Formula, Symmetry, System, Theory, Remark, Result
MgGeO3, P21/m, -, PBEsol+D3(BJ), -, electron band mass 0.37 m₀
Pt4Ni5, I4/mmm, "(100) facet, 11.7 Å thick", HSE, doubtful: it includes the strain energy of another functional's geometry, γ_surf 1.47 J m-2